Simulation summary

| Formula | Space group | Method | Young's modulus (Y) [GPa] |
|---|---|---|---|
| Ir<sub>3</sub>Si | I4/mcm | r2SCAN | 326 |
| Cd<sub>2</sub>TeO<sub>5</sub> | C2/c | r2SCAN | 101 |
| Ba<sub>2</sub>ZnS<sub>3</sub> | Pnma | r2SCAN+rVV10 | 71 |